First-principles data

At the r²SCAN+rVV10 level, the reaction SiCl3CH3(g) → SiCl2CH3* + Cl* (dissociative adsorption; SiCl2CH3 goes to the C atom and Cl to the Si atom) at two bonded surface atoms (bare Si and bare C) on otherwise H-passivated 4H-SiC (11-20) surface (1.07 nm² cell) shows a saddle-point distance R(Si···C) of the bond formed in the reaction of 2.89 Å, a saddle-point distance R(Cl···Si) of the bond formed in the reaction of 2.24 Å and a TS bond length of the scissile Si-Cl bond of 2.29 Å.